DFT results

RPBE//rev-vdW-DF2 gives SiH3SiH2 adsorbed on Ru/Si-terminated CsCl-type RuSi(110) precovered with 12.3 O per nm² (0.97 nm² cell) (remark: the same calculation in rev-vdW-DF2 missed its lab check on clean surfaces; the surface itself rearranges; the layer rearranges into a lower form than its reference; the search may have missed a lower arrangement of the layer; may include a further rebuilding of the surface) a formation energy (against SiH4(g) and H2(g)) of 0.84 eV.

DFT-HSE06 gives an N vacancy near the interface of Si3N4 on GaN(1-100) (0.5 Å into the GaN from interface 2, at a site bonded to 3 Ga + 1 Si, Fermi level at the VBM of GaN, against N2 molecules) (remark: one site in one model; not checked against measurements) a formation energy (charge +1) of 1.88 eV, a formation energy (charge 0) of 4.29 eV, a formation energy (charge -1) of 6.73 eV, a formation energy (charge -2) of 10.95 eV and a formation energy (charge -3) of 15.02 eV.

rev-vdW-DF2 gives SiHI2 adsorbed on Si-terminated C54-TiSi2(111) precovered with 5.9 I per nm² (1.36 nm² cell) (remark: this method missed its lab check on clean surfaces; the surface itself rearranges; the layer rearranges into a higher form than its reference, and a lower one may exist; the layer has a lower arrangement that the search missed) a formation energy (against HI(g), SiH4(g) and H2(g)) of -1.68 eV and a change in adsorption energy from the clean surface (positive if weaker) of 0.80 eV.

DFT-HSE06 gives V_C near the interface of SiO₂ on the polar faces of 4H-SiC, model 3 (6.4 Å into the 4H-SiC from interface 1, the Si face, (0001), of 4H-SiC against SiO2, at a site bonded to 4 Si, Fermi level at the VBM of 4H-SiC, against graphite) (remark: one site in one model; not checked against measurements) a formation energy (charge +2) of 1.57 eV, a formation energy (charge +1) of 3.09 eV, a formation energy (charge 0) of 4.69 eV, a formation energy (charge -1) of 7.41 eV and a formation energy (charge -2) of 10.24 eV.